Calculated properties

Calculations on a Ga atom (bonded to 4 O at 1.79 to 1.95 Å) in amorphous form of InGaZnO4 (melt-quench model no. 1, without defects) with r2SCAN with semicore states (remark: such values missed their lab check; a learned potential made the glass) yield a quadrupole coupling C_Q of ⁷¹Ga of 24.1 MHz.

Calculations on the reaction GeCl2(g) → GeCl2* (addition to dangling bonds; the Ge atom bridges the two sites) at two bonded surface atoms (bare Si and bare Si) on otherwise H-terminated Si(110) (slab model with a 1.25 nm² lateral cell) with HSE06-D3(BJ)//r2SCAN+rVV10 (remark: not checked against measurements; one of the step's bonds has already formed) yield an adsorption energy before reaction (negative if bound) of -1.06 eV.

Calculations on an isolated slab with 8 metal-atom layers built from bulk ferroelectric Pca21 HfO2 in the (011) orientation (c-axis polarization, 2 H2O added to each side of the slab, in-plane cell area 37 Å²) with r2SCAN+rVV10 (remark: not checked against measurements) yield a mean bond length of H2O bound to 1 cation (at the polarization's positive face) of 2.27 Å and a mean Bader charge of H2O bound to 1 cation (at the polarization's positive face) of 0.01 e.

With transition-state theory on ωB97M(2)//PBE0-D3(BJ), we obtain for the gas-phase reaction HfEt4 + H2O → HfEt3(OH) + C2H6 (remark: not checked against measurements; the reactants first form a complex; the barrier from the reactants' complex may be much higher) a log10 of the rate per molecule in s⁻¹ under 100 Pa of the co-reactant (200 °C) of 3.2, a log10 of the rate per molecule in s⁻¹ under 100 Pa of the co-reactant (300 °C) of 2.9 and a log10 of the rate per molecule in s⁻¹ under 100 Pa of the co-reactant (400 °C) of 2.8.

Calculations on the reaction Ru(EtCp)2 → Ru(EtCp)* + EtCp* (Ru(EtCp)2 = bis(ethylcyclopentadienyl)ruthenium) at a full inhibitor layer of butanethiol (bound by BuSH → C4H9S* + ½ H2; 5.9 per nm²), less one molecule per cell, on bare Mo(110) (1.54 nm² cell, gas at 10 Pa) with transition-state theory on rev-vdW-DF2//r2SCAN+rVV10 (remark: not checked against measurements; a product has no bond to the surface, and might desorb; from a constrained structure, not a true saddle; the inhibitors move aside, over an unknown barrier; the top may be a constrained point on the way into the layer; with estimated vibrations) yield a log10 of the net rate per site in s⁻¹, ignoring competing reactions (150 °C) of -33.1, a log10 of the net rate per site in s⁻¹, ignoring competing reactions (250 °C) of -27.1 and a log10 of the net rate per site in s⁻¹, ignoring competing reactions (350 °C) of -22.9.

With BEEF-vdW on rev-vdW-DF2 geometries, we obtain for an ordered monolayer of the carboxylic acid C9H18O2 (R-COOH → RCOO* + H*, R = octyl, H* on a surface anion) on clean (-111) surface of monoclinic ZrO2 (surface density 2.25 molecules per nm², 1 in each cell) (remark: this kind of calculation missed its lab check; such changes were mostly too negative) a change in work function on coating (the step in the vacuum level, with no band bending) of -1.08 eV.

With PBEsol, we obtain for substitutional tellurium on the antimony site (Te_Sb) in zinc-blende gallium(III) antimonide (net charge +1 e) (remark: the host's gap nearly or wholly closes in this functional) a stretching force constant between Te and Ga (the 4 nearest Ga) of 2.9 eV/Å².

Calculations on rutile-type TiO2 with 2 Sc and 1 Mo substituted on the Ti sublattice per 8-formula-unit cell (zero-stress geometry, most favorable configuration found, SG Imm2, directions from the ideal rutile cell, a ≤ b) with r2SCAN+rVV10 (remark: this method missed its lab check; the cell is polar, so this may be a frozen ferroelectric's response; undoped rutile TiO2 comes out much too soft) yield a soft-mode frequency along a of 99 cm-1, a soft-mode frequency along b of 99 cm-1, a soft-mode frequency along c of 105 cm-1, a soft-mode share of the ionic permittivity along a of 0.22, a soft-mode share of the ionic permittivity along b of 0.22 and a soft-mode share of the ionic permittivity along c of 0.22.

Calculations on H_i in a-Ga-Zn-O (Ga:Zn = 1:2) (mean over 14 sampled sites with 2 Zn nearby) with HSE06 (remark: a learned potential made the glass; not checked against measurements; in r2SCAN it would probably ionise first at some sites) yield a lowest single-hop barrier (charge -1, H moves among the metals) of 0.76 eV.

Calculations on the reaction SiO* → O* + Si* on Si-terminated hexagonal MoSi2(10-11) with optB88-vdW//rev-vdW-DF2 (remark: the same calculation in rev-vdW-DF2 missed its lab check) yield an activation barrier from the adsorbed reactant of 0.46 eV and an energy of the transition state relative to the gas-phase reactant of -2.16 eV.

Calculations on the Ga + Re system (two neutral atoms in free space) (lowest state found, classical two-body scattering using the repulsive portion of V(R), COM collision energy) with scalar-relativistic PBE0 (remark: not checked against measurements) yield a momentum-transfer cross section (at 100 eV) of 4.54 Å², a momentum-transfer cross section (at 300 eV) of 2.89 Å², a momentum-transfer cross section (at 1000 eV) of 1.65 Å² and a momentum-transfer cross section (at 3000 eV) of 0.930 Å².

Calculations on a surface Al atom (bonded to 9 Al, and to Cl of the adsorbate; 0.2 Å above the adsorbate-free surface's top heavy atom; one of 2 alike) beside intact adsorbed SiH2Cl2 on adsorbate-free Al (111) facet (coverage 0.91 × 10¹⁴ cm⁻²) with r2SCAN on r2SCAN+rVV10 geometries (remark: partly dissociated, with a bond stretched by over 18%; at best metastable, as a reacted form is lower) yield a Bader charge of Al (ground state) of 0.55 e and a Bader charge of Al (with the core hole, counting its charge) of -0.70 e.

With PBE0-D3(BJ), we obtain for the gas-phase reaction Al(NEt2)3 → AlH(NEt2)2 + EtN=CHMe (remark: not checked against measurements; the saddle lies below the separated products) an activation enthalpy at 298 K (one step) of 147.6 kJ/mol and an activation entropy at 298 K and 1 bar (one step) of -6 J/(mol K).

With r2SCAN+SOC + Boltzmann transport with a constant mean free path, we obtain for tetragonal LaRh2P2 (P4/nmm, No. 129) (r2SCAN-relaxed structure) (remark: the same calculation in r2SCAN missed its lab check; so anisotropic that a polycrystal's value can lie far from the mean) an ordinary weak-field Hall coefficient at 295 K (negative if electron-like) (field along a) of 5.47 ×10⁻¹⁰ m³/C, an ordinary weak-field Hall coefficient at 295 K (negative if electron-like) (field along c) of 4.48 ×10⁻¹⁰ m³/C and an ordinary weak-field Hall coefficient at 295 K (negative if electron-like) (averaged over directions) of 5.14 ×10⁻¹⁰ m³/C.

Calculations on the reaction Mo(HN(CH3)2)N* → MoN* + HN(CH3)2* on Mo/N-terminated β-Mo2N(001) with rev-vdW-DF2 (remark: this method puts whole depositions too far uphill; the program warned about an electronic state) yield a reaction energy (each species adsorbed separately) of 0.29 eV.

Calculations on the gas-phase reaction Lu(NEt2)3 → Lu(NEt2)2 + NEt2 with a collision-limit estimate on r2SCAN-D4//PBE0-D3(BJ) (remark: not checked against measurements) yield a log10 of an upper bound on the high-pressure rate constant in s⁻¹ (200 °C) of -16.6, a log10 of an upper bound on the high-pressure rate constant in s⁻¹ (300 °C) of -10.1 and a log10 of an upper bound on the high-pressure rate constant in s⁻¹ (400 °C) of -5.5.

With r2SCAN+rVV10, we obtain for rock salt AlN with Zn on 8.33% of the cation sites and Ta on 4.17% of the cation sites (stress-free, one quasi-random Al42Zn4Ta2N48 cell) a mean Bader charge of Al of 2.54 e, a mean Bader charge of Ta of 2.67 e, a mean Bader charge of Zn of 1.21 e and a mean Bader charge of N of -2.44 e.

Calculations on H_i in a-In-Zn-O (In:Zn = 5:1) (174-atom model no. 6) with HISS (remark: a learned potential made the glass; not checked against measurements) yield a transition level below conduction band (+1/-1, between each charge's most stable site, counting only the hydride at -1) of -0.90 eV and a transition level below conduction band (+1/-1, between each charge's most stable site) of -0.90 eV.

Calculations on the etch step (*O)TiF3 + HF(g) + H2O(g) → *OH + H2O(g) + TiF4(g) (HF breaking the last Ti-O back bond, with H2O as the proton's relay; once the site has reacted with 2 HF; Ti in place of the reacting Si atom; the site also has a dative bond to *OH) on hydroxylated (101) face of α-cristobalite (SiO2) bearing 4.9 Q³ silanols per nm² (simulation box with 1.63 nm² in-plane area) with RPBE//r2SCAN+rVV10 (remark: not checked against measurements) yield a co-adsorption energy of both molecules before reaction (negative if bound) of -0.65 eV, a reaction energy (from the separated reactants to the separated products) of -0.54 eV, a reaction energy (from the separated reactants to the separated products, at the best site found) of -0.59 eV, a reaction energy (from the separated reactants to the adsorbed products, before desorption) of -1.21 eV and a desorption energy of both gaseous products of 0.67 eV.

With HSE06-D3(BJ)//r2SCAN+rVV10, we obtain for the reaction Hf(NMe2)4 → HfC8H24N4* (in which the surface's N-Si bond parts; Hf(NMe2)4 = tetrakis(dimethylamido)hafnium) on amorphous Si3N4 with 4.3 NH2 and 4.3 NH per nm² (1.16 nm² cell) (remark: r2SCAN+rVV10 missed its lab check on barriers; its edge-sharing tetrahedra may be unusually reactive; one patch of a glass that a learned potential made; the adsorbed molecule has a nearly broken bond; the slab has a lower form) an activation barrier (from the adsorbed state) of 1.32 eV.

Calculations on a polycrystalline MnP-type NiSi interconnect line with 2 nm of nonconducting liner (AR = 2 (depth/width), T = 295 K, fully diffuse walls (p = 0), grain size equal to line width) with PBEsol + a Boltzmann-Landauer line model (remark: not checked against measurements; some of the line model's inputs missed their lab checks; the grain boundaries' resistance may not be converged; the grain boundaries' resistance may depend on the cell) yield a resistance per length (10 nm wide trench) of 5250 Ω/μm, a resistance per length (15 nm wide trench) of 1140 Ω/μm, a resistance per length (20 nm wide trench) of 442 Ω/μm and a resistance per length (50 nm wide trench) of 33.1 Ω/μm.

Calculations on the gas-phase electron-impact dissociative ionization TaCl5(CO) + e⁻ → Cl⁺ + TaCl4(CO) + 2e⁻ with B2GP-PLYP-D3(BJ)//ωB97X-D3(BJ) (remark: not checked against measurements) yield a thermochemical threshold energy at 0 K of 16.48 eV.

Calculations on the step along [1-11] on the (110) surface of Nb (Im-3m) (unreconstructed, one layer high, from the vicinal (6 5 -1) surface with terraces 14.8 Å wide, for the Nb atom with 8 neighbours within 3.41 Å) with PBEsol yield an outward displacement from the bulk site (normal to the vicinal surface) of -0.23 Å, a mean change in its bond lengths from the bulk of -3.2 % and a centre of its occupied d states (relative to the Fermi level) of -1.46 eV.

With r²SCAN, we obtain for the Sn-doped (11-21)[1-100] symmetric tilt GB in hcp Ru (A = 0.84 nm² per solute) (remark: only its sign was checked against measurements; the host has moments that may be an artifact) a Rice-Wang change in the work of separation per solute atom (negative if embrittling) (solute at its most stable site on either fracture surface) of -2.62 eV and a change in the work of separation per area (solute at its most stable site on either fracture surface) of -0.50 J/m².

With transition-state theory on ωB97M(2)//ωB97M-V, we obtain for the gas-phase reaction Ir(acac)(chd) + H2 → IrH(chd) + Hacac (acac: acetylacetonato, chd: 1,3-cyclohexadiene) (remark: not checked against measurements; the saddle lies below the separated products; oxidative addition wasn't searched) a log10 of the rate per molecule in s⁻¹ under 100 Pa of the co-reactant (200 °C) of -8.8, a log10 of the rate per molecule in s⁻¹ under 100 Pa of the co-reactant (300 °C) of -6.6 and a log10 of the rate per molecule in s⁻¹ under 100 Pa of the co-reactant (400 °C) of -5.0.

Calculations on vacancy-compensated Ca-doped Pca2₁ Hf0.5Zr0.5O2, Ca on 3.12% of cation sites and vacancies on 1.56% of O sites (εxx = εyy = -3% referred to the polar phase's (111) plane, this phase's own lowest-energy orientation, one SQS realization, Zr16Hf15CaO63) with LDA (remark: not checked against measurements) yield a shortest edge of the pseudocubic cell of 4.968 Å, a middle edge of the pseudocubic cell of 4.987 Å and a longest edge of the pseudocubic cell of 5.132 Å.

Calculations on the gas-phase ion-pair formation e⁻ + SnFI2 → SnFI⁺ + I⁻ + e⁻ with ωB97M-V//ωB97X-D3(BJ) (remark: not checked against measurements) yield a thermochemical threshold energy at 0 K of 6.93 eV.

With r²SCAN, we obtain for InGaZnO4 (R3m) with [Hf_Ga] = 4.9×10²⁰ cm⁻³ (4% of all Ga sites) (Ga/Zn layer-ordered crystal, periodic neutral dopants, pristine r2SCAN cell, no SOC) (remark: not checked against measurements) a number of free electrons per dopant of 1.

With DD-PBE0 on r2SCAN geometries, we obtain for Cu_i in amorphous Si3N4 (charge state +1, averaged over cells) (remark: not checked against measurements; a learned potential made the glass; the guest binds to a flaw of the glass in some cells) a barrier to migrate 10 Å from its lowest site of 2.53 eV.

Experiment gives Rh (Fm-3m) a vacancy formation energy of 1.71 eV. With PBEsol on rescaled r2SCAN geometries, we obtain for a neutral single vacancy (V_Rh) in cubic metallic rhodium (Rh) (Fm-3m, No. 225) (remark: not checked against measurements) a formation energy of 2.13 eV.

With r²SCAN, we obtain for a Ga atom (bonded to 4 O; 3.71 Å from the defect) at an O vacancy (charge 0; the missing O was bonded to 3 In and 1 Zn; nearest metals Zn at 1.8 Å, In at 1.9 Å, In at 2.1 Å, In at 2.2 Å and In at 3.6 Å) in amorphous 2:1:1 indium-gallium-zinc oxide (remark: not checked against measurements; a learned potential made the glass; includes a lasting rearrangement of the glass; with the core hole its sign may differ) an initial-state Ga 1s binding-energy shift (relative to its element's mean in the defect-free film) of -0.47 eV and an initial-state Ga 1s binding-energy shift (relative to the same atom without the defect) of -0.07 eV.

With RPBE + Boltzmann transport with electron-phonon scattering, we obtain for cubic LiAg2Al (Fm-3m, No. 225) (remark: the same calculation in r2SCAN missed its lab check on Hall coefficients for a constant mean free path) an ordinary weak-field Hall coefficient at 295 K (negative if electron-like) of 0.561 ×10⁻¹⁰ m³/C and a phonon-limited Hall mobility at 295 K of 11 cm²/(V s).